O adsorbed on monolayer Ru on Pt(111) after exposure to 300 L of O2 at 600 K was studied in kinetic Monte Carlo on BEEF-vdW (VASP), where its oxygen coverage equals 0.79 ML.